Computed values

With r2SCAN+rVV10, we obtain for BCl3 adsorbed on the clean β-Si3N4(0001) surface (not dissociated, surface concentration 0.67E14 cm-2) (remark: not checked against measurements; the surface is metastable, as it has a lower form; at best metastable, as a reacted form is lower in r2SCAN+rVV10) an adsorption energy (negative if bound) of -1.81 eV.

With rev-vdW-DF2 on r2SCAN+rVV10 geometries, we obtain for the reaction Si-H + H2O → Si-OH + H2 of one molecule with one Si-H bond in amorphous hydrogenated silicon carbonitride (a-SiCN:H) containing 39 at.% hydrogen (Si36N22C28H54 model) (at one 1.49 Å Si–H bond selected for a low transition-state energy, attacked Si coordinated by 1 H, 2 N and 1 C, leaving H by 1 Si) (remark: not checked against measurements; the glass is a bond-switching model) an energy of the molecule beside the bond before it reacts (relative to the free gas and the empty glass) of -0.40 eV.

Calculations on H_O in the TiN(001)–m-HfO2(010)–TiN(001) capacitor stack with 3.7 surplus O per nm² (mixed Hf/Ti site (2 Hf, 1 Ti), 2.0 Å from the electrode's outermost plane at interface 1, 9.4×10¹³ cm⁻²) with DFT-PBEsol (remark: one site in one model; only its sign was checked against measurements) yield a shift of the electron barrier (positive if the effective work function rises) of -0.04 eV.

With ωB97X-D3(BJ), we obtain for the product complex of the gas-phase reaction CoCp2 + SiH(NH2)3 → CoHCp + Si(NH2)3(cyclo[CHCHCHCHCH]) (doublet; second reactant: a molecular model of a hydride on nitride; surface modeled: silicon nitride) an entropy at 298 K and 1 bar relative to the separated reactants of -161.0 J/(mol K), a Co-N distance (additional bond between the two reactants) of 1.99 Å, a Co-N Mayer bond order (additional bond between the two reactants) of 0.48, a total Hirshfeld charge on the first reactant's atoms of -0.17 e and a net spin population on the first reactant's atoms of 1.02.

Calculations on SiCl3CH3* → SiCl2CH3* + Cl* on the Si-terminated C54-TiSi2(111) surface with r2SCAN+rVV10//rev-vdW-DF2 (remark: not checked against measurements) yield a reaction energy (each species adsorbed separately) of -0.33 eV.

With HSE06-D3(BJ)//r2SCAN+rVV10, we obtain for the reaction AsH3(g) → AsH2* + H* (dissociative adsorption) at the two atoms of one dimer (bare Ge and bare Ge) on clean, fully strained Si0.75Ge0.25(001)-2×1, lattice-matched in plane to Si (strain −1.0%) (surface supercell of 2.36 nm²) (remark: not checked against measurements; one random arrangement of the alloy) a reaction energy (from the separated reactants to the product) of -1.89 eV.

With r2SCAN+rVV10, we obtain for one H2 molecule in porous organosilicate glass (SiCOH) with two methyl groups to three Si (modelled as Si27C18O45H54) (at one cell's bottleneck, centred 1.94 Å from the nearest atom of the undisturbed glass, closest contact H to H 2.32 Å, at the transition state) (remark: the glass is a bond-switching model; one of the path's saddles is unconfirmed, so the barrier may be too low) a harmonic wavenumber of the guest with the glass held still (highest mode) of 4390 cm-1, a harmonic wavenumber of the guest with the glass held still (2nd highest mode) of 300 cm-1, a harmonic wavenumber of the guest with the glass held still (3rd highest mode) of 220 cm-1, a harmonic wavenumber of the guest with the glass held still (4th highest mode) of 190 cm-1 and a harmonic wavenumber of the guest with the glass held still (5th highest mode) of 140 cm-1.

With DFT-r2SCAN, we obtain for Cl on C's site next to interstitial H in 4H-SiC in P63mc (4H polytype, charge 0, on the C site with 4 Si at 1.88 to 1.90 Å) a Bader charge of Si (one atom 0.5 Å from the defect's centre) of 2.72 e, a Bader charge of C (mean over 3 atoms 1.9 Å from the defect's centre) of -2.72 e, a Bader charge of Si (mean over 3 atoms 3.1 Å from the defect's centre) of 2.74 e, a Bader charge of Si (mean over 2 atoms 3.4 Å from the defect's centre) of 2.71 e, a Bader charge of C (mean over 3 atoms 3.6 Å from the defect's centre) of -2.71 e and a Bader charge of C (mean over 4 atoms 3.7 Å from the defect's centre) of -2.74 e.